{"formula": "CaAl2Si2-type BaCd2As2", "xc": "GGA-PBE", "volume [Å³ per atom]": 28}
{"formula": "B3 AlP", "expt.": "band gap = 2.45 eV (zincblende, 298 K, indirect)", "xc": "r²SCAN", "calculated band gap [eV]": 1.9}
{"formula": "TaS2", "case": "nanosheet, bilayer, 180° twist, S above a hollow site", "xc": "GGA-PBEsol", "density of states within about 0.2 eV of the Fermi level [states/eV per atom]": 0.723}
{"formula": "TaInSeS", "sg": "Pmc21", "case": "2 + 2 superlattice", "xc": "AM05", "density of states within about 0.4 eV of the Fermi level [states/eV per atom]": 0.374}
{"formula": "ordered W0.5Mo0.5SeS", "sg": "P3m1", "case": "superlattice period 4 + 4", "xc": "PET-OMAD-S+D3(BJ) (machine-learned potential)", "formation energy [eV per atom]": -0.8}
{"formula": "WS2", "case": "nanosheet, bilayer, parallel stacking, S over W", "xc": "PW91", "remark": "doubtful", "ionization potential [eV]": 5.3}
{"formula": "WSeTe", "case": "nanosheet, bilayer, 180° twist, Se above a hollow site", "xc": "HSE06@PBE", "calculated smallest direct gap [eV]": 1.459}
{"formula": "HgGeSe2", "case": "sheet", "xc": "HSE", "calculated band gap [eV]": 0.6}
{"formula": "HfSeS", "sg": "P3m1", "case": "3 + 3 superlattice", "xc": "PET-OMAD-S+D3(BJ) (machine-learned potential)", "bulk modulus [GPa]": 46}
{"formula": "IrPt", "sg": "P-3m1", "case": "superlattice period 2 + 2", "xc": "SCAN", "calculated band gap [eV]": 0.0}
{"formula": "LaYNi2C4", "sg": "Pmm2", "case": "superlattice period 2 + 2", "xc": "GGA-PBEsol", "remark": "doubtful: it includes the strain energy of another functional's geometry", "formation energy [eV per atom]": -0.3}
{"formula": "LaLuGeI2", "case": "nanosheet, bilayer, 180° twist, I on top of Lu", "xc": "PET-OMAD-S+D3(BJ) (machine-learned potential)", "binding energy of the two layers [J/m²]": 0.420}
{"formula": "AlSb", "sg": "F-43m", "expt.": "electron mass = 0.39 m_e (300 K)", "xc": "mBJ", "remark": "doubtful", "mean electron effective mass [electron masses]": 0.20}
{"formula": "CsKPtC2", "sg": "P2/c", "case": "2 + 2 superlattice", "xc": "GGA-PBE", "mean electron effective mass [electron masses]": 0.35}
{"formula": "AgAuCuIn", "sg": "Pmm2", "case": "superlattice period 1 + 1", "xc": "r²SCAN", "density of states within about 0.4 eV of the Fermi level [states/eV per atom]": 0.272}
{"formula": "ordered Mo0.5W0.5TeSe", "sg": "P3m1", "case": "superlattice period 1 + 1", "xc": "DFT-LDA", "calculated band gap [eV]": 0.6}
{"formula": "ordered Zn0.25Cd0.25Hg0.5S0.5Te0.5", "sg": "P3m1", "case": "superlattice period 1 + 1", "xc": "Stillinger-Weber (force field)", "elastic constant C44 [GPa]": 20.63}
{"formula": "L12 Ni3Fe", "sg": "Pm-3m", "xc": "SCAN", "remark": "doubtful: it includes the strain energy of another functional's geometry", "formation energy [eV per atom]": -0.1}
{"formula": "SrBaHfSnO6", "sg": "P4/mmm", "case": "superlattice period 2 + 2", "xc": "MACE-MPA-0 (machine-learned potential)", "elastic constant C44 [GPa]": 81.52, "Poisson's ratio (Hill average)": 0.244, "longitudinal speed of sound in a polycrystal [km/s]": 6.118, "transverse speed of sound in a polycrystal [km/s]": 3.559, "elastic Debye temperature [K]": 483.3}
{"formula": "NbSe2", "case": "sheet, two layers, parallel, Se over Se", "xc": "PBE+D3(BJ)", "density of states within about 0.2 eV of the Fermi level [states/eV per atom]": 0.889, "binding energy of the two layers [J/m²]": 0.398}
{"formula": "ZnCdC2O6", "sg": "R32", "case": "2 + 2 superlattice", "xc": "MACE-MPA-0 (machine-learned potential)", "bulk modulus [GPa]": 103}
{"formula": "HfSeTe", "case": "nanosheet", "xc": "PBE+D3(BJ)", "lattice constant a [Å]": 3.817, "mean distance to the nearest neighbour [Å]": 2.740, "height between the outermost atoms [Å]": 3.368}
{"formula": "InSe", "case": "nanosheet", "xc": "HSE", "ionization potential [eV]": 6.5}
{"formula": "BiSbSe3", "case": "nanosheet, bilayer, 180° twist, Se on top of Se", "xc": "PBE+D3(BJ)", "remark": "doubtful", "electron affinity [eV]": 4.9}